Simulation summary

LaCoGe (P4/nmm), neutral Ge interstitial, 24-atom cell by GGA-PBEsol => maximum host-atom displacement 1.196 Å
hexagonal Ir5Co intermetallic (#189), (10-10) slab, 12.1 Å thick by GGA-PBEsol (remark: not the ground state) => electronic DOS in a window of about ±0.2 eV centered on the Fermi energy 1.303 states/eV per atom, spin polarisation of the electronic states near the Fermi level -6.50 %, maximum site-projected spin moment 1.517 Bohr magnetons
Mo2S3Te (P-3m1) by evGW0@r²SCAN => theoretical largest eigenvalue gap in the neighborhood of the Fermi level 0.585 eV, theoretical energy gap between occupied and unoccupied states 0.585 eV
Sc3AlO (Pmmm) by GGA-PBEsol => mean atomic volume 16.7 Å³/atom
PbN3Br (Pnma), O substituting for N (site 3 of 3), 1 in 24 by DFT-LDA => theoretical largest eigenvalue gap in the neighborhood of the Fermi level 2.345 eV, theoretical energy gap between occupied and unoccupied states 0.000 eV
orthorhombic Pt2Cu5Ge (platinum copper germanide) (#55), Pd_{Pt} center, 1 of 8 replaced by GGA-PBEsol => ΔE_sub 0.05 eV
orthorhombic RbInPo (001) (#63), 5.5 Å thick by GGA-PBEsol => IP 3.49 eV
monoclinic Mg3CdZn3O7 (magnesium cadmium zinc oxide) (#8), neutral Vac_{O} center (site 4 of 7), 28-site supercell by HSEsol => theoretical largest eigenvalue gap in the neighborhood of the Fermi level 2.506 eV, theoretical energy gap between occupied and unoccupied states 2.506 eV
monoclinic PtSn2 intermetallic (#14), (010) slab, 13.1 Å thick by HSE => electronic DOS in a window of about ±0.2 eV centered on the Fermi energy 0.324 states/eV per atom
rhombohedral W5Mo2 intermetallic (#166) by r²SCAN => electronic DOS in a window of about ±0.4 eV centered on the Fermi energy 0.473 states/eV per atom
orthorhombic Pd2B (palladium boride) (#58), (001) slab, 7.8 Å thick by BEEF-vdW => theoretical bandgap 0.00 eV
tetragonal SrInN (strontium indium nitride) (#129), (100) slab, 7.7 Å thick by HSE (remark: doubtful: this k-mesh is coarse for a metal) => IP 3.19 eV
monoclinic Cd3SeTe2 (#8), neutral Vac_{Se} center (site 2 of 2), 36-site supercell, all Δμ = 0 relative to the elemental phases by rev-vdW-DF2 (remark: doubtful: it includes the strain energy of another functional's geometry) => formation enthalpy 2.49 eV
GeSb2Te4 (R3m), Se substituting for Ge, 1 in 4 by CAM-B3LYP (remark: doubtful) => theoretical largest eigenvalue gap in the neighborhood of the Fermi level 2.565 eV, theoretical energy gap between occupied and unoccupied states 2.565 eV
chalcopyrite CdSnAs2 (I-42d), Mo substituting for Sn, 1 in 8 by r²SCAN+rVV10 => net spin magnetization integrated over the cell 2 Bohr magnetons, maximum site-projected spin moment 1.385 Bohr magnetons
monoclinic Ta2Cr2MoFe intermetallic (#12) by DFT-LDA => electronic DOS in a window of about ±0.4 eV centered on the Fermi energy 1.240 states/eV per atom, spin polarisation of the electronic states near the Fermi level 5.63 %, maximum site-projected spin moment 0.988 Bohr magnetons
cubic TiTaMoIr intermetallic (#216), (110) slab, 4.4 Å thick by BEEF-vdW => workfunction 4.53 eV
CaMg4Au2 (P42/mnm), (001) surface, 4.4 Å film by GGA-PBEsol => specific surface energy 0.91 J m⁻²
tetragonal Ag5Se4 (silver selenide) (#87), Cu_{Ag} center (6-fold site), 1 of 15 replaced by PET-OMat-S (machine-learned potential) => ΔE_sub -0.09 eV
hexagonal Mg14SiSb (#187), neutral N_{i} center, 32-site supercell, all Δμ = 0 relative to the elemental phases by vdW-DF-cx (remark: doubtful: it includes the strain energy of another functional's geometry) => formation enthalpy -2.06 eV
trigonal ordered SnS1.2Se0.8 (#156), neutral Vac_{S} center (site 2 of 6), 45-site supercell by r²SCAN+D3(BJ) => mean outward NN displacement Δr around the defect 0.080 Å, maximum host-atom displacement 0.612 Å
spinel GeCu2O4 by PBEsol+DMFT => largest persistent d-electron local moment in the paramagnet 0.857 Bohr magnetons, max. d-shell μ_inst 0.939 Bohr magnetons
Hf5Nb3CN7 (Pm) by mTASK => electronic DOS in a window of about ±0.4 eV centered on the Fermi energy 0.342 states/eV per atom
trigonal Ta2W3MoN6 (tantalum tungsten molybdenum nitride) (#156), neutral Vac_{N} center (next to 4 W), 48-site supercell, all Δμ = 0 relative to the elemental phases by OFR2 (remark: doubtful: it includes the strain energy of another functional's geometry) => formation enthalpy 1.19 eV
Rb2MnCu2Te4, (110) film, about 8 Å thick (on the ordered crystal's own axes) by r²SCAN => magnetic moment 0.33 μ_B/atom
monoclinic Ga8PAs6Sb (#6), neutral Vac_{Ga} center (site 3 of 8), 32-site supercell by DFT-LDA => theoretical energy gap between occupied and unoccupied states 0.000 eV
cubic CuRh2O4, F_{O} center, 1 of 16 replaced by r²SCAN => net spin magnetization integrated over the cell 2.99 Bohr magnetons, maximum site-projected spin moment 0.390 Bohr magnetons
orthorhombic lithium cyanide (110) (#62), 10.1 Å thick by TASK => IP 7.67 eV
cubic MnCo2Al intermetallic (#225), Ga_{Mn} center, 1 of 8 replaced by r²SCAN => electronic DOS in a window of about ±0.4 eV centered on the Fermi energy 0.681 states/eV per atom, spin polarisation of the electronic states near the Fermi level 8.69 %, net spin magnetization integrated over the cell 32.76 Bohr magnetons, maximum site-projected spin moment 3.115 Bohr magnetons
cubic Laves phase YbFe2 by GGA-PBEsol => electronic DOS in a window of about ±0.4 eV centered on the Fermi energy 3.727 states/eV per atom, spin polarisation of the electronic states near the Fermi level -32.32 %, maximum site-projected spin moment 1.546 Bohr magnetons
LaPdZnGa2 (I-4m2), (100) surface, 8.7 Å film by GGA-PBEsol => specific surface energy 1.22 J m⁻²
orthorhombic Fe2Pt3 intermetallic (#43), (010) slab, 12.9 Å thick by GGA-PBEsol (remark: doubtful: the cells may differ in a second way, such as a distortion that only some of them made, so their differences needn't come from the stated change) => workfunction 4.73 eV